Simulation summary

formula & system & method & remark & ¹⁷O Fermi contact term [MHz] & uniaxial hyperfine constant b of the oxygen-17 nucleus (A∥ = a + 2b) [MHz] & ¹⁷O quadrupole coupling constant [MHz] & local spin population from Voronoi analysis [electrons] \\
\hline
monoclinic HfO2 & complex of substitutional S on the O site and substitutional Sn on the Hf site (S_O–Sn_Hf), charge +1, spin 1/2, on the O site with 3 Hf at a mean 2.08 Å, about C1 symmetry, nucleus: O with 2 Hf at 2.08 to 2.09 Å, 1 Sn at 2.22 Å and 1 S at 2.37 Å, 2.37 Å from the atom with the most spin & DD-PBE0 on HSE06 geometries & this charge is never the stable one & -55.4 & -57.8 & -4.52 & 0.347 \\